Calculated properties

[RPBE] rhombohedral iron cobalt lead silicide Fe2Co4PbSi (R-3m), +1% isotropic strain within the (0001) plane: density of states within about 0.2 eV of the Fermi level = 0.648 states/eV per atom, spin polarisation near the Fermi level = -31.23 %, largest spin moment on one atom = 2.769 μB
[DFT-PBE] NbW6 (C2/m), +3% biaxial strain in the (001) plane, other dimensions held: density of states within about 0.2 eV of the Fermi level = 0.388 states/eV per atom, mean in-plane stress, positive in tension = 16.76 GPa